Simulation summary

Formula, Method, Remark, Static relative permittivity
In0.65Ge0.22Zn0.13O1.545 glass, r2SCAN, a learned potential made the glass, 13.9
Al0.55Lu0.26Sr0.19O1.405 glass, r2SCAN, a learned potential made the glass, 9.70
Zr0.53La0.23Hf0.12Ti0.12O1.885 glass, r2SCAN, a learned potential made the glass, 24.0
Si0.7Zr0.16Sr0.14OxNy glass (N/(N+O) = 0.61), r2SCAN, a learned potential made the glass, 10.5
Hf0.76Si0.24O2 glass, r2SCAN, a learned potential made the glass, 14.7
Sn0.62Al0.25Ga0.08Zr0.05O1.835 glass, r2SCAN, a learned potential made the glass, 14.2
amorphous Nb77Ti23 oxide, r2SCAN, a learned potential made the glass, 25.4
As37S16Se47 glass, r2SCAN, a learned potential made the glass, 10.7
amorphous Zn42In35Sn23 oxide, r2SCAN, a learned potential made the glass, 15.5
In0.56Zn0.36Ge0.08O1.36 glass, r2SCAN, a learned potential made the glass, 15.2
Ge32S16Te52 glass, r2SCAN, a learned potential made the glass, 21.8
Ta0.88Al0.07Nb0.05O2.43 glass, r2SCAN, a learned potential made the glass, 17.1
Ta0.62Zn0.38O1.93 glass, r2SCAN, a learned potential made the glass, 17.6
amorphous Al70Ta30 oxide, r2SCAN, a learned potential made the glass, 11.2
Ta0.5Hf0.28Al0.22O2.14 glass, r2SCAN, a learned potential made the glass, 16.2
Al0.5Zr0.5O1.75 glass, r2SCAN, a learned potential made the glass, 15.9
Nb0.32Ta0.07Te0.61O2.195 glass, r2SCAN, a learned potential made the glass, 26.3
Si0.42Al0.3B0.28O1.71 glass, r2SCAN, a learned potential made the glass, 4.80
amorphous Al78La22 oxynitride with 32% N, r2SCAN, a learned potential made the glass, 14.2
Zr0.91Si0.09O2 glass, r2SCAN, a learned potential made the glass, 20.6
"Si–C–N–H glass (35 at.% Si, 11 at.% C, 33 at.% N and 21 at.% H, density 2.278 g/cm³)", r2SCAN, a learned potential made the glass, 6.84
C35H17O10Si38 glass (density 1.880 g/cm³), r2SCAN, a learned potential made the glass, 6.53
amorphous Si11Te57S32, r2SCAN, a learned potential made the glass, 24.1
amorphous Sb21Ge12S54Se13, r2SCAN, a learned potential made the glass, 15.1